Calculated properties

•N≡Ga3 dangling bond with an added F, near the interface of SiO₂ on polar-face GaN, N-face GaN(0001̄)/SiO₂, interface no. 2, 1.0 Å on the GaN side
functional: HSE06
remark: one site in one model; the passivant doesn't stay bonded at the defect; the defect moves or rebonds away from this site
total spin magnetisation in charge state -2: 0.00 μB
distance from the F atom to its nearest bonded neighbor, Si, in the -2 charge state: 1.789 Å
intrinsic atomic orbital (IAO) partial charge of F in charge state -2: -0.50 e